First-principles data

Within r2SCAN+rVV10 on r2SCAN geometries, cleavage along the (0001) plane of zirconium diboride in P6/mmm, No. 191 (AlB₂ structure, interlayer spacing of 1.78 Å at the cleavage plane before separation, one face Zr-terminated and the other B-terminated) (remark: not checked against measurements; r2SCAN probably overstates the clean faces' magnetism) is found to have a relaxed work of separation (both faces together, in the 1×1 cell) of 8.55 J/m², a rigid work of separation (both faces together, unrelaxed) of 8.76 J/m² and a peak traction (in rigid separation, estimated at r2SCAN's peak opening) of 49.4 GPa.